{"formula": "HfGe2 (001)", "sg": "#63", "case": "9.4 Å thick", "xc": "PET-OMAD-S (machine-learned potential)", "γ_surf [J m-2]": 1.4}
{"formula": "Si3Ge3N8", "sg": "#146", "case": "neutral Ge antisite on the Si site, simulation box of 28 atoms", "xc": "PBE0@PBE", "calculated width of the largest electronic gap close to EF [eV]": 5.235, "calculated energy gap between occupied and unoccupied states [eV]": 5.235}
{"formula": "Ta3Ti (010)", "sg": "#65", "case": "7.0 Å thick", "xc": "EAM (force field)", "γ_surf [J m-2]": 1.8}
{"formula": "Al3Ag", "sg": "Pm-3m", "xc": "optB88-vdW", "B0 [GPa]": 71}
{"formula": "Sn2S3Se", "sg": "#8", "xc": "r2SCAN+rVV10", "calculated width of the largest electronic gap close to EF [eV]": 1.373, "calculated energy gap between occupied and unoccupied states [eV]": 1.373}
{"formula": "hexagonal diamond Si (0001)", "case": "slab thickness 6.4 Å, H-passivated", "xc": "WC", "electron affinity [eV]": 3.6}
{"formula": "epsilon-MoO3", "case": "nanosheet, 1L nanosheet", "xc": "vdW-DF-cx", "formation energy from the elements [eV/atom]": -2.0}
{"formula": "MnP-type NiSi", "sg": "Pnma", "xc": "GGA-PBEsol", "density of states within about 0.2 eV of the Fermi energy [states/eV per atom]": 0.263}
{"formula": "GaAl (10-10)", "sg": "#166", "case": "6.7 Å thick", "xc": "GGA-PBEsol", "⟨dNN⟩ [Å]": 2.799, "slab thickness d between the centres of the outermost atoms [Å]": 5.684, "closest atom–atom distance [Å]": 2.774}
{"formula": "LT-TiPtGe", "case": "Au substituting for Pt, 1-in-8 replacement", "xc": "GGA-PBE", "unit-cell parameter a [Å]": 6.005, "doped-site bond distance d_avg, averaged over the 8 nearest neighbours [Å]": 2.644, "atomic volume change ΔΩ/Ω0 [%]": 0.862}
{"formula": "KLaTi2O6", "sg": "I-42m", "case": "(100) surface, 10.9 Å film", "xc": "PW91+U", "remark": "doubtful: it includes the strain energy of another functional's geometry", "γ_surf [J m-2]": 1.0}
{"formula": "scheelite ZrGeO4 (001)", "case": "5.3 Å thick", "xc": "WC", "electron affinity [eV]": 3.6}
{"formula": "Ti4Si3Ge", "sg": "#65", "case": "Sc substituting for Ti (site 1 of 2), Sc doping level: 6.25%", "xc": "DFT-LDA", "unit-cell parameter a [Å]": 7.274, "b lattice parameter [Å]": 8.309, "unit-cell edge length c [Å]": 3.764, "doped-site bond distance d_avg, averaged over the 12 nearest neighbours [Å]": 2.772, "atomic volume change ΔΩ/Ω0 [%]": 0.705}
{"formula": "ZnSiO3", "sg": "#155", "case": "neutral Zn antisite on the Si site, simulation box of 40 atoms", "xc": "GGA-PBEsol", "remark": "doubtful: the moment doesn't fit the electron count, so bands are partly filled on this k-mesh", "total spin moment ms of the cell [μ_B]": 1.45, "largest local magnetic moment (spin contribution) [μ_B]": 0.148}
{"formula": "Cs6TeSF2", "sg": "#225", "xc": "RPBE", "B0 [GPa]": 15}
{"formula": "TiGe2O6", "sg": "#5", "xc": "GGA-PBE", "formation energy from the elements [eV/atom]": -2.1}
{"formula": "NdRh2Si2 (100)", "sg": "#139", "case": "4.0 Å thick", "xc": "GGA-PBE", "remark": "doubtful: it includes the strain energy of another functional's geometry", "γ_surf [J m-2]": 1.9}
{"formula": "boron carbide (B13C2)", "case": "neutral vacancy on the B sublattice (next to 2 C), C-rich limit, 30-atom supercell", "xc": "r²SCAN", "ΔEf [eV]": 0.7}
{"formula": "HfSnS2Se2", "sg": "#12", "case": "nanosheet, 1L nanosheet", "xc": "DFT-LDA", "calculated energy gap [eV]": 0.0}
{"formula": "Lu2TaNbO8", "sg": "P2", "case": "P substituting for O (site 2 of 4), 1 in 16", "xc": "GGA-PBEsol", "remark": "doubtful: it includes the strain energy of another functional's geometry", "energy of substitution [eV]": 7.8}
{"formula": "Hf2ZrTiS8", "sg": "#10", "case": "nanosheet, 1L nanosheet", "xc": "vdW-DF-C09", "electron affinity [eV]": 5.5}
{"formula": "MgCdZnO3", "sg": "Cm", "case": "(010) surface, 6.6 Å film", "xc": "GGA-PBEsol", "calculated energy gap [eV]": 1.4}
{"formula": "SnGeSe4", "sg": "C2/m", "case": "sheet, 1 layer", "xc": "MS2", "ionization energy [eV]": 5.9}
{"formula": "PtSi4", "sg": "#125", "xc": "GGA-PBEsol", "density of states within about 0.4 eV of the Fermi energy [states/eV per atom]": 0.331}